First-principles data

At the DD-RSH-CAM level, the point defect $\mathrm{Cd_{Ge}}$ in GeSi$_{3}$ [P-4m2] (ordered phase of the alloy) (remark: this charge state isn't settled) shows a shortest Cd–Si bond length, q = +1 of 2.54 Å and an off-centre displacement of the Cd atom at charge +1 of 0.02 Å.